DFT results

r²SCAN+rVV10 predicts that CsLiTeBr6 (space group P312) has a m_h (∥ ab) of 11 mₑ and a hole effective mass along [001] of 25 mₑ. r²SCAN+U+rVV10 predicts that TiSrCsBr₆ (space group P1) has a hole mass 20° off the bc-plane normal of 5.2 mₑ, a m_h* (11° from c*) of 7.2 mₑ and an effective hole mass along a direction 17 degrees from the crystallographic b axis of 8.6 mₑ. r²SCAN+U+rVV10 gives CrPbK₂Cl₆ (space group P1̄) a hole effective mass m_h* at 19° to the [101] axis of 2.1 mₑ and an effective hole mass along a direction 11 degrees from the crystallographic b axis of 4.3 mₑ. r²SCAN+U predicts that CrCaO₃ (space group P1̄) has an effective hole mass along a direction 18 degrees from the crystallographic b axis of 2.1 mₑ, an effective mass of holes at 18° to the c-axis of 5.5 mₑ and a hole mass 10° off the bc-plane normal of 12 mₑ.